| Formula | Symmetry | Case | experiment | Theory | Result |
|---|---|---|---|---|---|
| AuInSn2 | R3m, No. 160 | - | - | DFT-r2SCAN | mean density of states in a window of roughly ±0.2 eV centred on EF 0.386 states/eV per atom; average Fermi velocity 9.572 10⁵ m/s |
| HgSe | Pmn21, No. 31 | (100) surface, t_film = 3.9 Å | bulk HgSe (F-43m): band gap = 0.0 eV (zero-gap material) | DFT-HSE06 | calculated VBM–CBM gap 1.74 eV |
| NbV3O10 | P1, No. 1 | - | - | DFT-PBEsol | formation enthalpy -2.41 eV per atom |
| Ni3AuZn2 | P4/mmm, No. 123 | (110) surface, t_film = 7.9 Å | - | DFT-PBEsol | workfunction 4.94 eV |
| SrMg2Au | Cmcm, No. 63 | - | - | DFT-PBEsol | bulk modulus B0 39 GPa |
| Mg6YTi | P4/mmm, No. 123 | - | - | DFT-PBEsol | mean density of states in a window of roughly ±0.4 eV centred on EF 0.839 states/eV per atom; spin polarisation near the Fermi level 3.17 %; largest single-site spin moment (m_max) 1.265 μB |
| Ta4Mo | - | film, in (001) orientation,, parent-cubic {100} orientation, with a thickness of about 8 Å | - | LDA (VWN) | mean density of states in a window of roughly ±0.2 eV centred on EF 0.967 states/eV per atom |
| VRh8 | I4/mmm, No. 139 | (110) surface, t_film = 11.3 Å | - | MS1 | workfunction 4.78 eV |